Formula & Symmetry & Case & Method & Calculated band gap [eV] \\
\hline
AlSiTe$_{3}$ & #12 & (001)-plane biaxial strain: +1.5% & GW (G0W0 from HSE06) & 1.87 \\
ScRhCu4 & F-43m & on the lattice of TiRhCu4 & HSE06 & 0.00 \\